At the DFT (PBEsol) level, Er-doped monoclinic ZrO2 (P21/c) with Er on 6.25% of cation sites and charge-compensating vacancies on 1.56% of O sites (stress-free, one quasi-random Zr30Er2O63 cell) (remark: not checked against measurements) shows a total energy relative to the ferroelectric orthorhombic phase (Pca21) of -44.8 meV per formula unit. According to r²SCAN+rVV10, MoCl5 adsorbed on a full inhibitor layer of pivalic acid (bound by tBuCOOH → C5H9O* + O* + ½ H2; 2.6 per nm²) on bare Mo(110) slab (1.54 nm² cell) (remark: not checked against measurements; it binds more strongly between the inhibitors; the adsorbed precursor is ionized, so this holds only at about one per cell) has a molecular adsorption energy, E(surface + molecule) − E(surface) − E(molecule) of -1.14 eV. At the PBE0-D3(BJ)//ωB97X-D3(BJ) level, the gas-phase dissociative electron attachment e⁻ + GaCl(NEtMe) → Ga(NEtMe) + Cl⁻ (remark: not checked against measurements) shows a thermochemical threshold at 0 K of -0.97 eV. At the ωB97M-V//ωB97X-D3(BJ) level, gaseous Nb(NtBu)H3 (name: (tert-butylimido)trihydridoniobium) shows a N 2p component of the MO emptied upon vertical ionization of 50 %, a Nb 4d component of the MO emptied upon vertical ionization of 24 %, a C 2p component of the MO emptied upon vertical ionization of 15 %, a H 1s component of the MO emptied upon vertical ionization of 7 % and a root-mean-square orbital radius r_rms of the electron removed by vertical ionization of 1.7 angstrom.